DFT results

1. aluminum on gallium's site with extra fluorine near the interface of amorphous SiO₂ on amorphous InGaZnO₄, model 2, 6.4 Å into the a-InGaZnO₄ from interface 1: TASK (remark: one site in one model; the glass itself may hold the carrier; the passivant doesn't stay bonded at the defect; includes a wider rearrangement of the stack; the same calculation in HSE06 missed its lab check) (+1/-1) charge transition level above the VBM of amorphous InGaZnO₄ 0.25 eV